Simulation summary

HSE gives the (10-10) surface plane of Ca-Pt-Al-Sn compound Ca3PtAl3Sn2 in P-62m (18.8 Å thick layer) a calculated band gap of 0.00 eV. r²SCAN gives P substituting for Te (site 2 of 3) in Cd3SeTe2 in P-4m2 (1 in 8) a lattice constant a of 4.480 Å, a lattice constant c of 19.19 Å, a mean distance from the doped site to its 4 nearest neighbours of 2.519 Å and a change in volume per atom of -2.811 %. DFT-LDA predicts that TaHf3C2N2 in Cmmm has a density of states within about 0.4 eV of the Fermi level of 0.280 states/eV per atom. GGA-PBEsol predicts that ordered Sr0.5Ca0.5WO4 in P2 has a formation energy of -2.66 eV/atom.